Simulation summary

## reaction La(NH2)3(g) + e⁻ → La(NH2)2(g) + NH2⁺(g) + 2e⁻
PBE0-D3(BJ)//ωB97X-D3(BJ) results
remark: not checked against measurements
thermochemical threshold at 0 K: 14.98 eV